| formula | symmetry | method | remark | mixing enthalpy with respect to P63/mmc LaZnSi and P63/mmc LaZnGe [meV per atom] |
|---|---|---|---|---|
| ordered LaZnSi0.5Ge0.5 | C2/m | LDA | doubtful: it includes the strain energy of another functional's geometry | -0.558 |